Computed values

Q: What does r2SCAN-L give for SiGeO4 in Cc (-0.8% biaxial strain in the (001) plane)?
A: The volume per atom is 15.2 Å^3/atom.

Q: What does SevenNet-l3i5 (machine-learned potential) give for BiLuO4 in C2/c (on the lattice of ScBiO4) (remark: without LO-TO splitting)?
A: The top zone-centre optical mode is 622 cm-1.

Task: estimate the PBEsol+D3(BJ) result for MgCd3S4 in P3m1 (+1.5% uniaxial strain along [0001]).
Answer: volume per atom 23.9 Å^3/atom

As measured, BAs (F-43m) has a band gap of 1.81 eV (cubic).
Task: estimate the GW (G₀W₀@PBEsol) result for cubic BAs in F-43m.
Answer: calculated bandgap energy 1.81 eV

Task: estimate the r2SCAN result for Al6Ga3ZrHf2 in Fmmm.
Answer: volume per atom 17.2 Å^3/atom

Task: estimate the HSE06 result for RhCsSe2 in R-3m.
Answer: calculated minimum direct band gap 1.779 eV

Task: estimate the LDA result for Nb2TaTi in F-43m.
Answer: volume per atom 16.8 Å^3/atom

Task: estimate the PET-OMAD-S (machine-learned potential) result for AgRhSr2 in P4/mmm.
Answer: formation energy -0.13 eV per atom